Al on Hf's site in a stack of amorphous HfO2 between TiN(001) electrodes, 8.8 Å from the electrode's outer plane at interface 2, in the amorphous HfO2, at a site bonded to 6 O, 8.6×10¹³ per cm²
functional: r2SCAN meta-GGA
remark: one site in one model
charge state at the electrode's Fermi level: -1 e
number of Bader electrons that the electrode gains from the defect: -0.43
Bader charge of the Al atom: 2.59 e
length of the Al atom's shortest bond, to O: 1.88 Å

Cl on O's site in a stack of amorphous SiO2 between Ru(0001) electrodes with 1.1 more O per nm², 9.8 Å from the electrode's outer plane at interface 2, in the amorphous SiO2, at a site bonded to 2 Si, 10.5×10¹³ per cm²
functional: HSE06 hybrid DFT
remark: one site in one model; the defect moves or rebonds away from this site; run without spin
charge state at the electrode's Fermi level: 1 e
number of Bader electrons that the electrode gains from the defect: 0.56
length of the Cl atom's shortest bond, to Si: 1.98 Å
Bader charge of the Cl atom: -0.77 e